Simulation summary

With rev-vdW-DF2, we obtain for O2 on O-precovered Ru(0001) (11.8 O/nm²) (surface cell area 1.02 nm²) a total net Bader charge summed over the adsorbate atoms of -0.76 e, an adsorption-induced work function shift Δφ of 0.21 eV and a wavenumber of the stiffest harmonic adsorbate mode of 719 1/cm.

Calculations on CF3 adsorbate on a clean NiAl(110) substrate (adsorbed as the whole molecule, 1.08 per square nanometre) with r2SCAN+rVV10 (remark: at best metastable, as a reacted form is lower in r2SCAN+rVV10) yield a q_ads (Bader, net) of -0.81 e, a ΔWF on adsorption of 0.70 eV and an absolute Hirshfeld spin moment of the adsorbate of 0.00 Bohr magnetons.

Calculations on acetic acid adsorbed on bare β-Ga2O3(010) (adsorbed as the whole molecule, 0.73 per square nanometre) with r2SCAN+rVV10 (remark: the surface is metastable, as it has a lower form; at best metastable, as a reacted form is lower in r2SCAN+rVV10; a bond of the surface opens) yield a q_ads (Bader, net) of -0.14 e and a ΔE_vac on adsorption of -0.12 eV.

With rev-vdW-DF2, we obtain for CH adsorbed on Si-terminated MnP-type RhSi(011) (axes b < a < c) a total net Bader charge summed over the adsorbate atoms of -1.29 e, a work function shift on adsorption at 1 adsorbate per 1.58 nm² of -0.11 eV and a wavenumber of the stiffest harmonic adsorbate mode of 3032 1/cm.

With rev-vdW-DF2, we obtain for SiCl adsorbed on Rh(211) precovered with 23.4 Si per nm² (1.07 nm² cell) (remark: the surface itself rearranges; the layer rearranges into a lower form than its reference; an adsorbed state may be short-lived) a total net Bader charge summed over the adsorbate atoms of -0.01 e, an adsorption-induced work function shift Δφ of 0.17 eV and a wavenumber of the stiffest harmonic adsorbate mode of 515 1/cm.

With rev-vdW-DF2, we obtain for adsorbed CH3C(CH)(CH3)NH2 on Mo(110) a total net Bader charge summed over the adsorbate atoms of -0.73 e, a work function shift on adsorption at 1 adsorbate per 1.12 nm² of -0.92 eV and a wavenumber of the stiffest harmonic adsorbate mode of 3399 1/cm.

Calculations on AlH(EtCp) adsorbed on Al-terminated RuAl(100) with rev-vdW-DF2 yield a total net Bader charge summed over the adsorbate atoms of 0.12 e, a work function shift on adsorption at 1 adsorbate per 1.07 nm² of -0.27 eV and a wavenumber of the stiffest harmonic adsorbate mode of 3131 1/cm.

Calculations on B2H6/fluorinated m-HfO2(-111) (18.3 F nm⁻²) (adsorbed as the whole molecule, 0.76 per square nanometre) with r2SCAN+rVV10 (remark: the surface is metastable, as it has a lower form) yield a q_ads (Bader, net) of 0.07 e and a ΔE_vac on adsorption of -0.31 eV.

With r2SCAN+rVV10, we obtain for O2 adsorbed on 4H-SiC(0001), with one OH on each top Si atom (coverage 1.02 per nm², intact) (remark: an idealized termination) a q_ads (Bader, net) of 0.00 e, a ΔE_vac on adsorption of -0.01 eV and an absolute Hirshfeld spin moment of the adsorbate of 1.98 Bohr magnetons.

With r2SCAN+rVV10, we obtain for iPrOH adsorbed on Ir(111), with a quarter layer of O in fcc hollows (2×2) (adsorbed as the whole molecule, 0.98 per square nanometre) a q_ads (Bader, net) of 0.13 e and a ΔWF on adsorption of -1.09 eV.

With r2SCAN+rVV10, we obtain for SiMe3(NMe2) adsorbed on Si0.5Ge0.5(100)-(2×1), with one H on each dimer atom (adsorbed as the whole molecule, 0.82 per square nanometre) (remark: one random arrangement of the alloy) a q_ads (Bader, net) of 0.02 e and a ΔE_vac on adsorption of -0.24 eV.

With r2SCAN+rVV10, we obtain for Ge(OMe)4 adsorbed on α-cristobalite SiO2(101) with 4.9 single silanols per nm² (adsorbed as the whole molecule, 0.61 per square nanometre) a q_ads (Bader, net) of 0.07 e and a ΔE_vac on adsorption of -0.79 eV.

With r2SCAN+rVV10, we obtain for Si2Cl6 adsorbed on Si(110), with one H on each top Si atom (coverage 0.80 per nm², intact) a q_ads (Bader, net) of -0.02 e and a ΔE_vac on adsorption of -0.02 eV.

Calculations on TiCl4 adsorbed on bare GaP(110) (coverage 0.80 per nm², intact) with r2SCAN+rVV10 yield a q_ads (Bader, net) of -0.36 e and a ΔE_vac on adsorption of 0.32 eV.

Calculations on the WOCl4/α-Al2O3(0001) adsorption system, bare surface (adsorbed as the whole molecule, 0.73 per square nanometre) with r2SCAN+rVV10 (remark: partly dissociated, with a bond stretched by over 18%; at best metastable, as a reacted form is lower in r2SCAN+rVV10; a bond of the surface opens) yield a q_ads (Bader, net) of -0.61 e and a ΔE_vac on adsorption of 0.37 eV.

With r2SCAN+rVV10, we obtain for the silylating agent trimethylchlorosilane adsorbed on unpassivated aluminum (111) (adsorbed as the whole molecule, 0.91 per square nanometre) (remark: some Bader basins are ill defined) a q_ads (Bader, net) of -0.06 e.

With rev-vdW-DF2, we obtain for H adsorbed on the Si-terminated (112) surface of tetragonal MoSi2 with 7.3 preadsorbed O atoms per nm² (surface cell area 1.24 nm²) (remark: the surface itself rearranges; the layer rearranges into a lower form than its reference; the layer has a lower arrangement that the search missed; may include a further rebuilding of the surface) a total net Bader charge summed over the adsorbate atoms of -0.62 e, an adsorption-induced work function shift Δφ of -0.10 eV and a wavenumber of the stiffest harmonic adsorbate mode of 1975 1/cm.

Calculations on SiMe3(NMe2) adsorbed on bare cubic TaN(100), distorted (coverage 0.65 per nm², intact) with r2SCAN+rVV10 (remark: the thin slab distorts; the surface is metastable, as it has a lower form; at best metastable, as a reacted form is lower in r2SCAN+rVV10) yield a q_ads (Bader, net) of -0.03 e and a ΔWF on adsorption of -0.86 eV.

Calculations on CHC adsorbed on the Al/Ir-terminated IrAl(110) surface with rev-vdW-DF2 yield a total net Bader charge summed over the adsorbate atoms of -1.10 e, a work function shift on adsorption at 1 adsorbate per 1.02 nm² of -0.33 eV and a wavenumber of the stiffest harmonic adsorbate mode of 3028 1/cm.

Calculations on Ti(C2H5)CpCl2 adsorbed on Al-terminated Al3Ti(110) with rev-vdW-DF2 (remark: a bond is so stretched that an adsorbate may be little more than its pieces) yield a total net Bader charge summed over the adsorbate atoms of -1.85 e, a work function shift on adsorption at 1 adsorbate per 1.87 nm² of -0.19 eV and a wavenumber of the stiffest harmonic adsorbate mode of 3135 1/cm.

With rev-vdW-DF2, we obtain for a cyclo[CCCHCHCH] adsorbate on Al-terminated CuAl2(001) in the θ phase (remark: the surface itself rearranges) a total net Bader charge summed over the adsorbate atoms of -2.29 e, a work function shift on adsorption at 1 adsorbate per 1.46 nm² of -0.08 eV and a wavenumber of the stiffest harmonic adsorbate mode of 3115 1/cm.

With r2SCAN+rVV10, we obtain for acetic acid adsorbed on a free monolayer of MoS2, with one top S in 16 missing (adsorbed as the whole molecule, 0.72 per square nanometre) a q_ads (Bader, net) of -0.02 e and a ΔE_vac on adsorption of -0.30 eV.

With rev-vdW-DF2, we obtain for CN adsorbed on Co/Si-terminated CoSi2(110) a total net Bader charge summed over the adsorbate atoms of -1.37 e, a work function shift on adsorption at 1 adsorbate per 1.21 nm² of 0.00 eV and a wavenumber of the stiffest harmonic adsorbate mode of 1684 1/cm.

With r2SCAN+rVV10, we obtain for MnCp2 adsorbed on bare Cu(111) (adsorbed as the whole molecule, 1.14 per square nanometre) a q_ads (Bader, net) of 0.09 e, a ΔWF on adsorption of -1.27 eV and an absolute Hirshfeld spin moment of the adsorbate of 1.12 Bohr magnetons.

Calculations on PH3 adsorbed on bare hexagonal La2O3(0001) (coverage 0.83 per nm², intact) with r2SCAN+rVV10 yield a q_ads (Bader, net) of 0.01 e and a ΔE_vac on adsorption of -0.22 eV.

With rev-vdW-DF2, we obtain for SiH2OH(ads) on Mo5Si3(110) with Si termination a total net Bader charge summed over the adsorbate atoms of -0.16 e, a work function shift on adsorption at 1 adsorbate per 1.01 nm² of 0.21 eV and a wavenumber of the stiffest harmonic adsorbate mode of 3673 1/cm.

With r2SCAN+rVV10, we obtain for Hf(NEt2)4 adsorbed on bare W(110) (adsorbed as the whole molecule, 0.67 per square nanometre) a q_ads (Bader, net) of -0.44 e and a ΔWF on adsorption of -1.92 eV.

Calculations on Al(CH3)3F adsorbate on Al-terminated γ-TiAl (110) with rev-vdW-DF2 yield a total net Bader charge summed over the adsorbate atoms of -0.97 e, a work function shift on adsorption at 1 adsorbate per 1.37 nm² of 0.59 eV and a wavenumber of the stiffest harmonic adsorbate mode of 2997 1/cm.

With r2SCAN+rVV10, we obtain for NO adsorbate on a free graphene layer (adsorbed as the whole molecule, 0.77 per square nanometre) a q_ads (Bader, net) of -0.03 e, a ΔWF on adsorption of 0.05 eV and an absolute Hirshfeld spin moment of the adsorbate of 0.99 Bohr magnetons.

With r2SCAN+rVV10, we obtain for SiMe2(NMe2)2 adsorbed on bare bixbyite Y2O3(111) (adsorbed as the whole molecule, 0.52 per square nanometre) a q_ads (Bader, net) of -0.03 e and a ΔE_vac on adsorption of -0.61 eV.